orthorhombic LaPdSn4 (space group Cmcm) was studied in GAM (remark: doubtful: it includes the strain energy of another functional's geometry), where its ΔE_f equals -0.4 eV atom⁻¹.
orthorhombic Pt2Ni (space group Cmcm) (cell parameters taken from Ir2Ni) was studied in DFT (PBEsol), where its N(E) within ~0.2 eV of E_F equals 1.429 states/eV per atom, its DOS spin polarization near E_F equals -38.89 %, its G_Hill equals 115.1 GPa, its Young's modulus E in the Hill approximation equals 310.4 GPa, its maximum site-projected spin moment equals 0.692 μ_B and its ν_VRH equals 0.349.